| formula | space group | system | theory | remark | result | experimental value |
|---|---|---|---|---|---|---|
| ordered In0.5Al0.5P0.5As0.5 | R3m, rhombohedral | neutral Al-on-P antisite (next to 1 Al and 3 In), supercell of 32 atoms | PBEsol0 | doubtful | computed largest spacing between adjacent energy levels near the Fermi level 0.248 eV; total magnetic moment per cell 0.500 μB; maximum site-projected spin moment 0.048 μB | - |
| YGa6AlN8 | P-42m | neutral Al interstitial, 32-atom cell | optPBE-vdW | doubtful | computed largest spacing between adjacent energy levels near the Fermi level 0.708 eV | - |
| RbVN2 | Fd-3m | neutral N vacancy, 32-atom cell | HSE06 | doubtful: the moment doesn't fit the electron count, so bands are partly filled on this k-mesh | computed largest spacing between adjacent energy levels near the Fermi level 1.171 eV; computed E_gap (HOMO-LUMO) 0.000 eV; total magnetic moment per cell 0.501 μB; maximum site-projected spin moment 0.098 μB | - |
| BaH2At | Cm, monoclinic | Br replacing At (22-fold site), 1 out of 8 | PBEsol | - | computed largest spacing between adjacent energy levels near the Fermi level 2.755 eV; computed E_gap (HOMO-LUMO) 2.755 eV | - |
| ordered In0.625Al0.375As | R3m, rhombohedral | Sn replacing Al (site 1 of 3), 1 out of 9 | HSE06 | - | computed largest spacing between adjacent energy levels near the Fermi level 0.531 eV; computed E_gap (HOMO-LUMO) 0.000 eV | - |
| ordered Cd0.5Zn0.5S0.8Se0.2 | Cm, monoclinic | neutral Zn vacancy (site 2 of 5), supercell of 40 atoms | HSE06 | doubtful: the moment doesn't fit the electron count, so bands are partly filled on this k-mesh | computed largest spacing between adjacent energy levels near the Fermi level 1.651 eV; computed E_gap (HOMO-LUMO) 0.000 eV; total magnetic moment per cell 1 μB; maximum site-projected spin moment 0.274 μB | - |
| rhombohedral BaTiO3 | R3m | Na substituting for Ti, 1 in 7 | HSE06 | - | computed largest spacing between adjacent energy levels near the Fermi level 3.268 eV; computed E_gap (HOMO-LUMO) 0.488 eV; total magnetic moment per cell 3 μB; maximum site-projected spin moment 0.436 μB | undoped BaTiO3 (tetragonal, P4mm): band gap 3.3 eV |
| α-Zn3P2 | P42/nmc | As substituting for P (site 2 of 3), 1 in 16 | HSE06 | - | computed largest spacing between adjacent energy levels near the Fermi level 1.136 eV; computed E_gap (HOMO-LUMO) 1.136 eV | undoped Zn3P2 (tetragonal, P42/nmc): band gap 1.5 eV (direct) |